Computed values

dysprosium chloride (021)/molybdenum diselenide (0001); r²SCAN+rVV10; W_sep 0.136 J/m^2; minimum atom–atom distance between film and substrate 3.34 Å; interface dipole -0.0518 eV
InSr (space group Pm-3m, cubic); r2SCAN; formation energy -0.54 eV per atom
copper(100)/calcium metaantimonate (10-12), fit 2; r²SCAN+rVV10 (remark: this method failed a lab check: work of separation); W_sep 1.35 J/m^2
C5HfZr5 (space group C2/m, monoclinic); r2SCAN; total magnetic moment per atom 0.00 μB per atom
Pm-3m TbZn(110) on Pm-3n Mo3Ga(110); r²SCAN+rVV10; W_sep 3.74 J/m^2; minimum atom–atom distance between film and substrate 2.60 Å; Φ(TbZn) − Φ(Mo3Ga) -0.263 eV
AlCoMn (space group I4mm, tetragonal); r2SCAN; K_0 151 GPa
Fm-3m AgCl(111) on P-3m1 SnSe2(0001); r²SCAN+rVV10; W_sep 0.501 J/m^2; minimum atom–atom distance between film and substrate 2.76 Å; interface dipole 0.568 eV
HfSe2 on Mo0.5W0.5S2; r²SCAN+rVV10 with HSE06 band edges; barrier height for electrons going from Mo0.5W0.5S2 to HfSe2 -0.738 eV
gadolinium tantalate (010) deposited on NaErS2(0001); r²SCAN+rVV10 with HSE06 band edges (remark: 4f levels left out); barrier height for holes going from GdTaO4 to NaErS2 -4.60 eV; barrier height for electrons going from NaErS2 to GdTaO4 -2.14 eV
BFeW(210) (space group Pnma, orthorhombic); r2SCAN; work function Φ 4.94 eV
Im-3m Li(110) on Pm-3m LaPd3(110); r²SCAN+rVV10; W_sep 2.44 J/m^2; minimum atom–atom distance between film and substrate 2.44 Å; Φ(Li) − Φ(LaPd3) -0.878 eV
copper(100)/lanthanum oxyfluoride (001); r²SCAN+rVV10; minimum atom–atom distance between film and substrate 2.05 Å; interface dipole -0.200 eV
I41/amd YVO4(100) on R-3m GeSb2Te4(0001); r²SCAN+rVV10 with HSE06 band edges; barrier height for holes going from YVO4 to GeSb2Te4 -3.96 eV; barrier height for electrons going from GeSb2Te4 to YVO4 0.268 eV
gold(111)/strontium orthotitanate (001) interface; r²SCAN+rVV10; interface spacing 2.59 Å
molybdenum disilicide (101)/LaCu2(10-11); r²SCAN+rVV10; W_sep 2.80 J/m^2; minimum atom–atom distance between film and substrate 2.30 Å; Φ(MoSi2) − Φ(LaCu2) 1.96 eV
zinc(0001)/zinc oxide (10−10) interface; r²SCAN+rVV10; interface spacing 2.24 Å
sodium(110) on a cadmium uranate (010) substrate; r²SCAN+rVV10 with HSE06 band edges (remark: this method failed a lab check: a barrier's change between two metals on one substrate); barrier height Φ_Bn 0.744 eV; barrier height Φ_Bp 2.76 eV
bilayer with germanium monosulfide on top of molybdenum ditelluride; HSE06 with r²SCAN's spin-orbit shift; calculated band gap of MoTe2 1.37 eV; calculated band gap of GeS 2.38 eV
Fm-3m BaO(100) on Fm-3m GeTe(100); r²SCAN+rVV10 with HSE06 band edges; barrier height for holes going from BaO to GeTe -1.95 eV; barrier height for electrons going from GeTe to BaO 0.998 eV
praseodymium bromide (10-11) deposited on MgTe2O5(010); r²SCAN+rVV10 with HSE06 band edges (remark: 4f levels left out); barrier height for holes going from PrBr3 to MgTe2O5 -0.281 eV; barrier height for electrons going from MgTe2O5 to PrBr3 0.758 eV
strontium metavanadate (001)/strontium fluoride (110); r²SCAN+rVV10; W_sep 0.602 J/m^2; minimum atom–atom distance between film and substrate 2.40 Å; interface dipole 1.47 eV
bilayer with MoSeTe on top of palladium disulfide; r²SCAN+rVV10 with HSE06 band edges; barrier height for electrons going from PdS2 to MoSeTe 0.534 eV
KPrTe2(0001)/titanium dioxide (101) (P42/mnm); r²SCAN+rVV10; W_sep 0.322 J/m^2; minimum atom–atom distance between film and substrate 2.76 Å; interface dipole -2.03 eV
Fm-3m GeTe(111) on P-3m1 CaZn2P2(0001); r²SCAN+rVV10 with HSE06 band edges; barrier height for holes going from GeTe to CaZn2P2 0.113 eV; barrier height for electrons going from CaZn2P2 to GeTe -1.10 eV
yttrium phosphate (110) deposited on silicon(111), fit 2; r²SCAN+rVV10 with HSE06 band edges; barrier height for holes going from YPO4 to Si -5.23 eV; barrier height for electrons going from Si to YPO4 1.52 eV
tungsten diselenide (0001)/aluminum antimonide (111)A, fit 2; r²SCAN+rVV10; W_sep 0.314 J/m^2; minimum atom–atom distance between film and substrate 3.46 Å; interface dipole -0.140 eV
InP/In0.75Al0.25As on InP(001); HSE06 with spin–orbit coupling; barrier height for electrons going from InP to In0.75Al0.25As -0.123 eV; barrier height for holes going from InP to In0.75Al0.25As -0.383 eV; calculated band gap of InP 1.38 eV; calculated band gap of In0.75Al0.25As 0.878 eV
C2/m In2Si2O7(110) on P21/c ZrO2(110); r²SCAN+rVV10 with HSE06 band edges; barrier height for holes going from In2Si2O7 to ZrO2 -0.637 eV; barrier height for electrons going from ZrO2 to In2Si2O7 -1.06 eV
Ga2AsP(001) covered by nickel germanide; r²SCAN with HSE06 band edges (remark: this method failed a lab check: a barrier's change between two contacts on one III–V crystal; this method failed a lab check: a barrier's change between two nitrides or other such compounds on Si or Ge); barrier height Φ_Bn 1.09 eV; barrier height Φ_Bp 0.715 eV
PbO on PtTeS; r²SCAN+rVV10 (remark: unreliable, as it has next to no gap); interfacial binding energy (E_b) 16.6 meV/Å²; interlayer separation 3.20 Å; interface dipole -1.02 eV
Fm-3m LiH(100) on I4/mmm Ba2ZrO4(001), fit 2; r²SCAN+rVV10; W_sep 0.721 J/m^2; minimum atom–atom distance between film and substrate 1.91 Å; interface dipole 1.29 eV
CaGeN2(001)/zinc oxide (11-20); r²SCAN+rVV10; W_sep 2.76 J/m^2; minimum atom–atom distance between film and substrate 1.87 Å; interface dipole -1.72 eV